Simulation summary

formula; case; theory; remark; result
HfO2(-111) (monoclinic, clean surface); "surface O atom (bonded to 2 Hf, and to Zr of the adsorbate; level with the adsorbate-free surface's top heavy atom) beside intact adsorbed ZrCl4, at a coverage of 0.76/nm²"; PBEsol ΔSCF on r2SCAN+rVV10 geometries; "its lab check passed, but had no case like this; partly dissociated, with a bond stretched by over 18%"; "O 1s core ionization energy (relative to the vacuum level of the surface with no adsorbate, calibrated using one experimental peak) 535.76 eV; oxygen 1s core-electron binding energy shift (ΔCEBE) from the same level in the substrate 0.11 eV"
α-cristobalite SiO2(101) with 4.9 Q³ silanols/nm²; "surface O atom (bonded to H and Si, and to Hf of the adsorbate; level with the adsorbate-free surface's top heavy atom) beside the adsorbed product of the step O-Hf(NEtMe)3* + MeOH → O-Hf(NEtMe)2(OMe)* + HNEtMe (earlier: Hf(NEtMe)4 binds at O-H and loses NEtMe as HNEtMe), at a coverage of 0.61/nm²"; PBEsol ΔSCF on r2SCAN+rVV10 geometries; "its lab check passed, but had no case like this; the product may have lower forms"; "O 1s core ionization energy (relative to the vacuum level of the surface with no adsorbate, calibrated using one experimental peak) 538.76 eV; oxygen 1s core-electron binding energy shift (ΔCEBE) from the same level in the substrate 0.81 eV"
hydroxylated α-Al2O3(0001), with 15.3 bridging OH per nm²; "O atom (in Cl3HMoO; bonded to H and Mo; accepting an H bond from O) of the adsorbed product of the step O-MoCl4* + H2O → O-MoCl3(OH)* + HCl (earlier: MoCl5 binds at O-H and loses Cl as HCl), coverage 0.73 per nm²"; r2SCAN ΔSCF on r2SCAN+rVV10 geometries; "its lab check passed, but had no case like this; the product may have lower forms"; "O 1s core ionization energy (relative to the vacuum level of the surface with no adsorbate, calibrated using one experimental peak) 535.69 eV; oxygen 1s core-electron binding energy shift (ΔCEBE) from the same level in the substrate 1.45 eV; initial-state contribution to the O 1s core-level shift relative to the substrate peak 1.57 eV; core-hole screening contribution to the O 1s BE shift relative to the substrate signal -0.12 eV"
a-InGaZnO4 functionalized with OH at 6.9 groups/nm²; "surface O atom (bonded to Zn and Ga, and to Al of the adsorbate; 0.5 Å below the adsorbate-free surface's top heavy atom) beside intact adsorbed AlCl3, at a coverage of 0.86/nm²"; HSE06 ΔSCF on r2SCAN+rVV10 geometries; "its lab check passed, but had no case like this; one small patch, and a learned potential made the glass; the surface is metastable, as it has a lower form; a bond of the surface opens"; "O 1s core ionization energy (relative to the vacuum level of the surface with no adsorbate, calibrated using one experimental peak) 535.44 eV; oxygen 1s core-electron binding energy shift (ΔCEBE) from the same level in the substrate 0.90 eV"
bare (111)-oriented iridium surface; "O atom (in CO; bonded to C) of reacted COS (split into CO (on Ir) and S (on Ir)), at a coverage of 0.98/nm²"; RPBE ΔSCF on r2SCAN+rVV10 geometries; "its lab check passed, but had no case like this; other products may be lower"; Fermi-referenced O 1s XPS binding energy calibrated to a single measured peak 532.09 eV
Ru(0001) with a quarter monolayer of atomic oxygen adsorbed at hcp hollows in a (2×2) arrangement; "surface O atom (bonded to 2 Ru, and to Si of the adsorbate; 0.6 Å above the adsorbate-free surface's top heavy atom) beside intact adsorbed SiCl2, at a coverage of 0.99/nm²"; r2SCAN ΔSCF on r2SCAN+rVV10 geometries; "its lab check passed, but had no case like this; a bond of the surface opens"; Fermi-referenced O 1s XPS binding energy calibrated to a single measured peak 529.92 eV